* Mg2LaY2 [Cmcm], (001) slab, 8.2 Å thick layer: vdW-DF-C09 near-Fermi-level density of states (DOS, window half-width ≈ 0.2 eV) 1.297 states/eV per atom
* La2YSb2 [P4/mbm]: DFT-r2SCAN near-Fermi-level density of states (DOS, window half-width ≈ 0.2 eV) 1.009 states/eV per atom
* Zr3Au3Cu2 [P-62m], (10-10) slab, 17.8 Å thick layer: DFT-r2SCAN near-Fermi-level density of states (DOS, window half-width ≈ 0.2 eV) 0.870 states/eV per atom
* B1 scandium arsenide, (001) slab, 10.8 Å thick layer: SOGGA near-Fermi-level density of states (DOS, window half-width ≈ 0.2 eV) 0.143 states/eV per atom
* Ag2Zn3Ga2 [C2/m], (100) slab, 4.3 Å thick layer: DFT (LDA) (remark: doubtful) near-Fermi-level density of states (DOS, window half-width ≈ 0.2 eV) 0.434 states/eV per atom
* Nb5S2 [I4/mmm]: DFT-PBEsol near-Fermi-level density of states (DOS, window half-width ≈ 0.2 eV) 0.670 states/eV per atom, modulus of rigidity (Hill average) 40.42 GPa, Young's modulus (Voigt–Reuss–Hill average) 110.5 GPa, elastic constant C11 283.7 GPa, elastic constant C12 137.8 GPa, elastic constant C13 77.84 GPa
* CoPtZn2 [Fm-3m]: DFT-r2SCAN near-Fermi-level density of states (DOS, window half-width ≈ 0.2 eV) 0.435 states/eV per atom, average v_F 4.994 10⁵ m/s
* HfRhCuZn [F-43m], (110) slab, 6.6 Å thick layer: SOGGA near-Fermi-level density of states (DOS, window half-width ≈ 0.2 eV) 0.672 states/eV per atom
* Hf3In4 [P4/mbm], (110) slab, 14.3 Å thick layer: HSE12 near-Fermi-level density of states (DOS, window half-width ≈ 0.2 eV) 0.393 states/eV per atom
* FeCuO [P4/nmm], 2D form, 1 monolayer: MVS (remark: not the ground state) near-Fermi-level density of states (DOS, window half-width ≈ 0.2 eV) 0.662 states/eV per atom, spin polarization ratio near the Fermi energy -72.07 %, max. atomic spin moment m_s 3.677 μB
* SrIrZnSn [R3m]: r²SCAN+SOC near-Fermi-level density of states (DOS, window half-width ≈ 0.2 eV) 0.303 states/eV per atom, average v_F 5.775 10⁵ m/s
* Co2Cu2Al [I4/mmm]: DFT-HSE06 (remark: doubtful: the run may have ended in a false, metastable or unconverged electronic or spin state) near-Fermi-level density of states (DOS, window half-width ≈ 0.2 eV) 0.387 states/eV per atom, spin polarization ratio near the Fermi energy -40.08 %, max. atomic spin moment m_s 1.651 μB
* polonium [Pm-3m], (311) slab, 8.0 Å thick layer: r²SCAN+D3(BJ) near-Fermi-level density of states (DOS, window half-width ≈ 0.2 eV) 0.328 states/eV per atom
* FeIr5 [Cm], (010) slab, 6.8 Å thick layer: DFT-PBEsol near-Fermi-level density of states (DOS, window half-width ≈ 0.2 eV) 1.393 states/eV per atom, spin polarization ratio near the Fermi energy 4.75 %, max. atomic spin moment m_s 2.865 μB
* Y4PdCu2Zn [R-3m]: r²SCAN+rVV10 near-Fermi-level density of states (DOS, window half-width ≈ 0.2 eV) 0.553 states/eV per atom
* TaZn3 [P63/mmc], (10-11) slab, 9.4 Å thick layer: DFT-r2SCAN near-Fermi-level density of states (DOS, window half-width ≈ 0.2 eV) 0.576 states/eV per atom